Calculated properties

According to PBEsol, NaHS (P21/m) (remark: without LO-TO splitting) has an ω_max(Γ) of 2509 cm-1. According to HSE06, Sc₃Hf₂AlRh₆ (Immm) has a theoretical band gap of 0.0 eV.